Computed values

At the hybrid DFT (HSE06) level, MnCo₂Sn₃ in Cmmm, #65 (+1% biaxial strain in the (100) plane) (remark: doubtful: it relaxed to a cell whose proportions differ from the given one's by over 8%) shows an average volume per atom of 19.9 Å³ per atom. At the DFT-PBEsol level, ScZr₃N in Pm3̄m, #221 shows an average volume per atom of 18.4 Å³ per atom. According to DFT (r2SCAN), zinc-blende ZnS in F4̄3m, #216 (-1% biaxial strain in the (110) plane) has a mass per unit volume of 4.192 g/cm3, a mean distance to the closest neighbouring atom of 2.320 Å, a minimum distance from S to its nearest neighbors of 2.320 Å, a distance from sulfur to the furthest atom in its first coordination sphere of 2.327 Å and a strain along the (110) plane normal of 0.779 %. In experiments on unstrained ZnS (β, F-43m), the density is 4.09 g/cm³ (300 K). According to evGW0@r²SCAN, CsBiIn₂Br₆ in R3, #146 has a calculated Eg of 4.20 eV. According to HSE06+D3(BJ), Ag₂ZrCl₆ in R3̄, #148 (-1% biaxial strain in the (0001) plane) (remark: without LO-TO splitting) has a maximum zone-center phonon frequency (no LO-TO splitting) of 336 cm^-1. At the mBEEF level, YHf2B6 in P6/mmm shows a density of states N(E) averaged over approximately EF ± 0.2 eV of 0.149 states/eV per atom. According to DFT-PBEsol, CaGeTeSe in P2/m has a formation energy per atom of -0.90 eV atom⁻¹. At the TM level, FeB-type MnB shows a density of states N(E) averaged over approximately EF ± 0.2 eV of 0.426 states/eV per atom, a spin polarization near EF of 30.25 % and a largest atomic spin magnetic moment of 2.017 μ_B. According to DFT (r2SCAN), CdIn₄P₄Se in R3m, #160 (+3.6% shear strain between [1-100] and [11-20]) has a minimum optical phonon frequency ω_min at the Γ point (imaginary modes negative) of 32.44 cm^-1. According to PBE0+SOC, Mg₄CdS₅ in R3m, #160 (on the lattice of Mg4CdSe5) has a calculated Eg of 3.54 eV. According to EAM (force field), AgCu₅ in P4/mmm, #123 (at 20 GPa) has an average volume per atom of 11.4 Å³ per atom. According to r²SCAN+rVV10, Pt₅ZnSe in P4/mmm, #123 has a density of states N(E) averaged over approximately EF ± 0.2 eV of 0.346 states/eV per atom.